First-principles data

amorphous ternary oxide containing indium and gallium in a mole ratio of 1 to 2, O atom (neighbours Ga at 1.85 Å (which has 4 O), In at 2.09 Å (6 O), In at 2.14 Å (5 O)), quenched structure 1, no defects by HSE06 ΔSCF on r2SCAN geometries (remark: not checked against measurements; a learned potential made the glass) -> O 1s core-level binding energy shift relative to the O average in the defect-free film 0.02 eV
In-Ga-Zn oxide (amorphous, 1:3:6 metal atomic ratio), O atom (neighbours Zn at 1.90 Å (which has 4 O), Zn at 1.91 Å (4 O), In at 2.00 Å (4 O); 3.73 Å from the defect) at an O vacancy (charge +2; the missing O was bonded to 1 Ga and 2 Zn; nearest metals Ga at 1.8 Å, Zn at 2.6 Å, Zn at 3.0 Å, Zn at 3.3 Å and Zn at 3.5 Å) by HSE06 ΔSCF on r2SCAN geometries (remark: not checked against measurements; a learned potential made the glass; includes a lasting rearrangement of the glass; without the cell's charged background, about 0.2 eV higher per unit of positive charge) -> O 1s core-level binding energy shift relative to the O average in the defect-free film -0.54 eV
monoclinic HfO₂(010) film with W(110) top and bottom electrodes and 5.6 × 10¹⁴ cm⁻² of extra oxygen, O atom (bonded to 4 Hf at 2.12 to 2.25 Å; 4.4 Å into the monoclinic HfO2(010) from the electrode's outer plane) in a stack by r2SCAN ΔSCF (remark: atoms' shifts narrowly missed their lab check; one small model of the interface; the shift's zero is unsure by a few tenths of an eV) -> core-level shift (CLS) of O 1s from its mean binding energy in (010)-oriented monoclinic HfO₂ between 3 and 5.5 Å from the metal 0.36 eV
In-Ga-Zn oxide (amorphous, 1:3:2 metal atomic ratio), O atom (of those within 4 Å) whose 1s level changes most at an O vacancy holding one H (charge -1; with two electrons trapped on metals) by HSE06 ΔSCF on r2SCAN geometries (remark: not checked against measurements; a learned potential made the glass; without the cell's charged background, about 0.2 eV higher per unit of positive charge; some sites may ionize in a larger cell; some sites aren't minima in HSE06; some sites include a lasting rearrangement of the glass; most sites are probably less stable than at charge +1) -> mean O 1s core-level binding-energy shift over 17 sites (relative to the O mean in the defect-free film) -0.33 eV, O 1s core-level shift (CLS) from the mean O 1s BE of the defect-free film, minimum across 17 sites -1.21 eV, XPS binding-energy shift of O 1s from the oxygen average in the defect-free film (highest value among 17 sites) 0.41 eV
underdense amorphous InGaZnO₄ of density 4.75 g/cm³, O atom (neighbours Ga at 1.83 Å (which has 3 O), Zn at 1.99 Å (3 O), In at 2.13 Å (5 O); 2.75 Å from the defect) at an O vacancy holding one H (charge -1; as H on metal; the missing O was bonded to 1 In, 2 Ga and 1 Zn; nearest metals Ga at 1.9 Å, Ga at 2.2 Å, In at 2.3 Å, Ga at 2.9 Å and Zn at 3.0 Å) by LAK ΔSCF on r2SCAN geometries (remark: not checked against measurements; a learned potential made the glass; metals trap two of the electrons, and in HSE06 such forms are almost never as stable as charge +1; without the cell's charged background, about 0.2 eV higher per unit of positive charge) -> O 1s core-level binding energy shift relative to the O average in the defect-free film -0.61 eV
In-Ga-Zn oxide (amorphous, 1:2:1 metal atomic ratio), O atom (neighbours Ga at 1.84 Å (which has 5 O), Zn at 1.96 Å (4 O), In at 2.10 Å (5 O); 2.51 Å from the defect) at an O vacancy holding one H (charge -1; as H on metal; the missing O was bonded to 3 Ga; nearest metals In at 1.6 Å, Zn at 1.7 Å, In at 2.6 Å, Ga at 2.7 Å and Zn at 3.9 Å) by r2SCAN ΔSCF (remark: not checked against measurements; a learned potential made the glass; metals trap two of the electrons, and in HSE06 such forms are almost never as stable as charge +1; without the cell's charged background, about 0.2 eV higher per unit of positive charge) -> O 1s core-level binding energy shift relative to the O average in the defect-free film -0.17 eV
dried amorphous SiO2, with strained, exposed Si and 1.4 free OH per nm², O atom (bonded to C, and to Si of the surface) of intact adsorbed tBuCOOH, coverage 0.69 per nm² by HSE06 ΔSCF on r2SCAN+rVV10 geometries (remark: not checked against measurements; one small patch, and a learned potential made the glass; the surface is metastable, as it has a lower form; at best metastable, as a reacted form is lower) -> core-level O 1s binding-energy shift (relative to O bonded to C in gaseous tBuCOOH) 1.91 eV
amorphous In-Ga-Zn oxide (In:Ga:Zn = 2:1:2), O atom (neighbours Zn at 2.02 Å (which has 3 O), In at 2.19 Å (6 O), In at 2.22 Å (5 O), In at 2.24 Å (6 O); 3.19 Å from the defect) at interstitial H (charge -1; as H on metal; nearest metals Zn at 1.6 Å, Ga at 1.8 Å, In at 3.0 Å, Zn at 3.5 Å and In at 3.5 Å) by HSE06 ΔSCF on r2SCAN geometries (remark: not checked against measurements; a learned potential made the glass; usually not the lowest form at this charge; includes a lasting rearrangement of the glass; without the cell's charged background, about 0.2 eV higher per unit of positive charge) -> O 1s core-level binding energy shift relative to the O average in the defect-free film 0.11 eV
amorphous ternary oxide containing gallium and zinc in a mole ratio of 1 to 1, O atom (neighbours Ga at 1.86 Å (which has 5 O), Zn at 1.93 Å (4 O), Zn at 1.95 Å (5 O); 3.22 Å from the defect) at an O vacancy (charge +2; the missing O was bonded to 1 Ga and 3 Zn; nearest metals Ga at 2.5 Å, Zn at 2.6 Å, Zn at 2.7 Å, Zn at 2.8 Å and Ga at 3.6 Å) by HSE06 ΔSCF on r2SCAN geometries (remark: not checked against measurements; a learned potential made the glass; includes a lasting rearrangement of the glass; without the cell's charged background, about 0.2 eV higher per unit of positive charge) -> O 1s core-level binding energy shift relative to the O average in the defect-free film -1.06 eV
α-Al₂O₃ (R3̄c, no. 167), H–O defect pair (Hᵢ–Oᵢ), charge +1, atom: O with 1 H at 1.05 Å, 4 Al at 1.91 to 2.29 Å and 1 O at 2.39 Å, 1.1 Å from the defect by r2SCAN ΔSCF (remark: such values missed their lab check) -> O 1s XPS chemical shift relative to the defect-free host 1.91 eV, initial-state contribution to the O 1s core-level shift relative to the perfect crystal 1.91 eV, ΔEB(O 1s) due to final-state effects (vs. the pristine host) 0.00 eV
In-Ga-Zn oxide (amorphous, 1:1:2 metal atomic ratio), O atom (neighbours Zn at 1.94 Å (which has 4 O), Zn at 2.02 Å (4 O), Zn at 2.05 Å (4 O), In at 2.14 Å (6 O)), quenched structure 4, no defects by LAK ΔSCF on r2SCAN geometries (remark: not checked against measurements; a learned potential made the glass) -> O 1s core-level binding energy shift relative to the O average in the defect-free film -0.34 eV
SiO2 on Si(110), O atom (bonded to 3 Si at 1.77 to 1.81 Å; 1.8 Å from the defect's centre; 3.7 Å into the amorphous SiO2 from the interface) at a Si dangling bond (backed by three O) (charge +1; 4.0 Å into the amorphous SiO2 from the interface) in a stack by r2SCAN ΔSCF on HSE06 geometries (remark: atoms' shifts narrowly missed their lab check; one small model of the interface; atoms move off their sites) -> O 1s BE shift (reference: mean peak position inside the amorphous SiO₂, defect absent) 2.64 eV
Hf₀.₅Zr₀.₅O₂ (orthorhombic, (100) orientation) on Al₂O₃ (amorphous), O atom (bonded to 3 Al at 1.75 to 1.97 Å; 2.4 Å from the defect's centre; 2.4 Å into the amorphous Al2O3 from the interface) at interstitial H (charge -1; 2.3 Å into the amorphous Al2O3 from the interface) in a stack by r2SCAN ΔSCF on HSE06 geometries (remark: atoms' shifts narrowly missed their lab check; one small model of the interface; the alloy is an ordered stand-in; includes a wider rearrangement of the stack; atoms move off their sites) -> O 1s CLS vs. the same atom with the defect absent -0.88 eV
amorphous ternary oxide containing gallium and zinc in a mole ratio of 1 to 5, O atom (neighbours Ga at 1.91 Å (which has 4 O), Zn at 1.92 Å (4 O), Zn at 1.97 Å (3 O), Zn at 2.06 Å (3 O); 2.77 Å from the defect) at an O vacancy (charge 0; the missing O was bonded to 4 Zn; nearest metals Zn at 1.6 Å, Zn at 1.7 Å, Zn at 1.7 Å, Zn at 1.9 Å and Zn at 3.7 Å) by HSE06 ΔSCF on r2SCAN geometries (remark: not checked against measurements; a learned potential made the glass) -> O 1s core-level binding energy shift relative to the O average in the defect-free film 0.33 eV
In-Ga-Zn oxide (amorphous, 1:4:1 metal atomic ratio), O atom (neighbours Ga at 1.86 Å (which has 5 O), Ga at 1.93 Å (4 O), Ga at 1.99 Å (4 O), Zn at 2.38 Å (5 O); 2.2 Å from the defect) at an O vacancy holding one H (charge +1; as H on metal; the missing O was bonded to 3 Ga; nearest metals Ga at 1.8 Å, Ga at 2.0 Å, Ga at 2.2 Å, Ga at 3.1 Å and Zn at 3.1 Å) by r2SCAN ΔSCF (remark: not checked against measurements; a learned potential made the glass; without the cell's charged background, about 0.2 eV higher per unit of positive charge) -> O 1s core-level binding energy shift relative to the O average in the defect-free film 1.00 eV
amorphous ternary oxide containing indium and gallium in a mole ratio of 1 to 1, O atom (of a hydroxyl; neighbours Ga at 1.92 Å (which has 5 O), In at 2.21 Å (6 O), In at 2.52 Å (6 O); H at 0.969 Å; 0.97 Å from the defect) at interstitial H (charge +1; as a hydroxyl; nearest metals Ga at 2.4 Å, In at 2.6 Å, Ga at 2.9 Å, In at 3.0 Å and In at 3.2 Å) by r2SCAN ΔSCF (remark: a learned potential made the glass; without the cell's charged background, about 0.2 eV higher per unit of positive charge) -> O 1s core-level binding energy shift relative to the O average in the defect-free film 2.12 eV